SnSi3C2Ge2 [Pm] (at 15 GPa) was studied in r2SCAN, where its d_max from C to its first coordination shell equals 1.914 Å and its ΔV/V_0 equals -10.40 %. CSi7 [Cm] (+1.5% biaxial strain in the (001) plane) was studied in PBEsol, where its d_max from C to its first coordination shell equals 2.104 Å and its lattice strain Δd/d_0 of the (001) planes equals -1.101 %. Sn2Si4C3Ge3 [Cm] (-1.2% biaxial strain in the (010) plane) was studied in r2SCAN, where its d_max from C to its first coordination shell equals 2.265 Å and its lattice strain Δd/d_0 of the (010) planes equals 0.706 %. Within r2SCAN, Si2GeC [P1] is found to have a d_max from C to its first coordination shell of 2.151 Å.